Simulation summary

rhombohedral SSb2Te2 (R3m, rhombohedral), free-standing 2D crystal, number of layers: 1 by HSE03 (remark: doubtful) => VBM depth below vacuum 4.98 eV